According to DFT (r2SCAN), Al3P2As (P3m1) has a formation enthalpy of -0.70 eV per atom.